First-principles data

Task: estimate the ωB97M-V/SMD//B3LYP-D4 with no outer waters result for aqueous [In(HO2)2(H2O)5]⁺ (capped octahedral, singlet, ligand bound by 2 O, protonated at O ×2; ligand, in any protonation state: peroxide).
Answer: lowest Wiberg bond order from In to the ligand's O 0.48, highest Wiberg bond order from In to the ligand's O 0.49, WBI_min(In–OH2) 0.20 and highest Wiberg bond index (WBI) between In and a coordinated water molecule 0.27